Calculated properties

tetragonal La2Ni3CuAs4 (No. 115) was studied in r2SCAN, where its stiffness coefficient c11 equals 186 GPa, its stiffness coefficient c12 equals 79.0 GPa, its stiffness coefficient c13 equals 86.1 GPa, its stiffness coefficient c33 equals 184 GPa, its stiffness coefficient c44 equals 64.7 GPa and its stiffness coefficient c66 equals 44.3 GPa.